Simulation summary

[DFT-HSE06] rutile SnO2, Cd atom occupying a Sn lattice site, charge +1, spin 3/2, about C1 symmetry, nucleus: Sn with 6 O at 1.99 to 2.12 Å, 2.12 Å from the atom with the most spin (remark: the isotropic part lacks core polarization): isotropic ¹¹⁹Sn hyperfine coupling a = 46.6 MHz, axial ¹¹⁹Sn hyperfine coupling b (A∥ = a + 2b) = 1.53 MHz